Computed values

Within HSE06 on r2SCAN geometries, an O atom (bonded to 1 Ga and 3 Zn; 2.65 Å from the defect) at an O vacancy holding one H (charge -1; as H on metal; the missing O was bonded to 1 Ga and 2 Zn; nearest metals Zn at 1.3 Å, Zn at 2.0 Å, Ga at 2.7 Å, Ga at 3.2 Å and Ga at 3.4 Å) in amorphous Ga-Zn-O with Ga:Zn = 1:2 (remark: such values missed their lab check; a learned potential made the glass; metals trap two of the electrons, and in HSE06 such forms are almost never as stable as charge +1) is found to have a ¹⁷O quadrupolar coupling constant C_Q of -3.47 MHz.
Within HSE06 on r2SCAN geometries, an O atom (bonded to 3 In; 2.70 Å from the defect) at an O vacancy (charge +2; the missing O was bonded to 3 In; nearest metals In at 2.4 Å, In at 2.5 Å, Zn at 2.8 Å, In at 3.2 Å and In at 3.4 Å) in amorphous In-Zn oxide (In:Zn = 2:1) (remark: such values missed their lab check; a learned potential made the glass) is found to have a ¹⁷O quadrupolar coupling constant C_Q of 5.80 MHz.